[rev-vdW-DF2//r2SCAN+rVV10] otherwise Cl-covered Ge(001) with a (2×1) reconstruction, reaction H2O(g) → OH* + H* (dissociative adsorption) at the two atoms of one dimer (bare Ge and bare Ge), 2.56 nm² cell (remark: r2SCAN+rVV10 missed its lab check on barriers): activation energy from the adsorbed state = 1.30 eV, transition-state energy relative to the separated reactants = 0.23 eV, reverse activation barrier Ea(rev) = 1.21 eV
[HSE06-D3(BJ)//r2SCAN+rVV10] α-cristobalite SiO2(101) terminated by 4.9 non-geminal single silanol groups per nm², reaction O-Sb(NMe2)2* + H2S → O-Sb(NMe2)(SH)* + HNMe2 (co-reactant's ligand exchange; following O-H* + Sb(NMe2)3 → O-Sb(NMe2)2* + HNMe2; the grafted Sb is bonded to one O of the surface), 1.63 nm² cell (remark: r2SCAN+rVV10 missed its lab check on barriers): activation energy from the adsorbed state = 0.40 eV, transition-state energy relative to the separated reactants = -0.09 eV, Ea,rev (from adsorbed products) = 0.76 eV, effective energy barrier including the desorption step (largest climb from any state to any later state) = 0.40 eV